DFT results

Calculations on Dy3S2Cl5 [Pnma] (for T = 300 K) with r²SCAN yield a cubic forces at classical thermal displacements percent of harmonic of 17, a four phonon percent of heat carrying phonons scattering of 14 and a tunnelling percent of conductivity of 28. Calculations on CuAlCr4Te8 [F-43m] (for T = 600 K) with r2SCAN+rVV10 yield a cubic forces at classical thermal displacements percent of harmonic of 27, a four phonon percent of heat carrying phonons scattering of 12 and a tunnelling percent of conductivity of 3. Calculations on CB electrons in SrMg2N2 [P-3m1] with HSE06 with spin–orbit coupling yield a Seebeck coefficient at 300 K (doping 1e+18 per cm³) of -313 μV/K, a Seebeck coefficient at 300 K (doping 1e+19 per cm³) of -148 μV/K, a Seebeck coefficient at 300 K (doping 1e+20 per cm³) of -108 μV/K and a Seebeck coefficient at 300 K (doping 1e+21 per cm³) of -40 μV/K. With r2SCAN+rVV10, we obtain for CaY2Te4 [P2/m] (for T = 600 K) a frequency below which heat is carried (50%) of 46 cm-1 and a frequency below which heat is carried (90%) of 112 cm-1. Calculations on electrons in SrTaSbO6 [P-31c] with HSE06 with spin–orbit coupling yield a Seebeck coefficient at 900 K (doping 1e+18 per cm³) of -668 μV/K, a Seebeck coefficient at 900 K (doping 1e+19 per cm³) of -469 μV/K, a Seebeck coefficient at 900 K (doping 1e+20 per cm³) of -271 μV/K and a Seebeck coefficient at 900 K (doping 1e+21 per cm³) of -82 μV/K. With r2SCAN with spin–orbit coupling, we obtain for mobile holes (h⁺) in Ag2CdSiO4 [I-4] (remark: The undoped crystal's own electrons and holes change the coefficient by 10 μV/K or more up to 10¹⁸ per cm³ at 300 K, up to 10¹⁹ at 600 K and up to 10²⁰ at 900 K, and the second set's often at heavier doping and lower temperature too. Those values, of which some even have their sign reversed, hang on the gap, and on giving electrons and holes the same relaxation time. r2SCAN usually makes a gap too narrow. HSE06 gives these bands a gap of 1.24 eV) a Seebeck coefficient at 900 K (doping 1e+18 per cm³) of -142 μV/K, a Seebeck coefficient at 900 K (doping 1e+19 per cm³) of -103 μV/K, a Seebeck coefficient at 900 K (doping 1e+20 per cm³) of 196 μV/K and a Seebeck coefficient at 900 K (doping 1e+21 per cm³) of 124 μV/K. With HSE06 with spin–orbit coupling, we obtain for mobile holes (h⁺) in SiAsTe3 [R-3] a Seebeck coefficient at 900 K (doping 1e+18 per cm³) of 448 μV/K, a Seebeck coefficient at 900 K (doping 1e+19 per cm³) of 454 μV/K, a Seebeck coefficient at 900 K (doping 1e+20 per cm³) of 260 μV/K and a Seebeck coefficient at 900 K (doping 1e+21 per cm³) of 82 μV/K. Calculations on mobile holes (h⁺) in Ba2SrBi2 [Cmc2_1] with HSE06 with spin–orbit coupling yield a Seebeck coefficient at 600 K (doping 1e+18 per cm³) of 546 μV/K, a Seebeck coefficient at 600 K (doping 1e+19 per cm³) of 350 μV/K, a Seebeck coefficient at 600 K (doping 1e+20 per cm³) of 168 μV/K and a Seebeck coefficient at 600 K (doping 1e+21 per cm³) of 57 μV/K. Calculations on Mn2NbO3(PO4) [Cm] with r2SCAN+U yield an isochoric specific heat at 298 K of 0.569 J/(g K). With HSE06 with spin–orbit coupling, we obtain for NbO2 (niobium dioxide) [P2_1/c] a undoped conductivity over relaxation time (600 K) of 0.00013 ×10¹⁸ per Ω m s and a undoped conductivity over relaxation time (900 K) of 0.011 ×10¹⁸ per Ω m s. Calculations on SrCaNF [R3m] with r²SCAN (remark: signs depend on the cell's orientation) yield a Pockels coefficient (r13) of 6.20 pm/V, a Pockels coefficient (r51) of 2.84 pm/V, a Pockels coefficient (r22) of 2.63 pm/V and a Pockels coefficient (r33) of -0.17 pm/V. With r²SCAN, we obtain for CaAl2As2O7 [R32] a highest polar longitudinal frequency of 1081 cm-1. With HSE06 with spin–orbit coupling, we obtain for mobile holes (h⁺) in Sr2TeF2 [I4/mmm] a highest power factor over relaxation time (300 K) of 46 ×10¹⁰ W/(m K² s), a highest power factor over relaxation time (600 K) of 94 ×10¹⁰ W/(m K² s) and a highest power factor over relaxation time (900 K) of 130 ×10¹⁰ W/(m K² s). Calculations on Cu2Sc2Ge4O13 [P2_1/m] (for T = 300 K) with r²SCAN yield a frequency below which heat is carried in 100 nm grains (50%) of 68 cm-1 and a frequency below which heat is carried in 100 nm grains (90%) of 258 cm-1. Calculations on Y2SiO4S [Pbcm] (for T = 600 K) with r²SCAN yield a frequency below which heat is carried in 100 nm grains (50%) of 86 cm-1 and a frequency below which heat is carried in 100 nm grains (90%) of 326 cm-1. Calculations on CB electrons in K2CuAs [Cmcm] with HSE06 with spin–orbit coupling yield a highest power factor over relaxation time (with a coefficient of at least 100 microvolt per K, 300 K) of 4.5 ×10¹⁰ W/(m K² s), a highest power factor over relaxation time (with a coefficient of at least 100 microvolt per K, 600 K) of 16 ×10¹⁰ W/(m K² s) and a highest power factor over relaxation time (with a coefficient of at least 100 microvolt per K, 900 K) of 33 ×10¹⁰ W/(m K² s).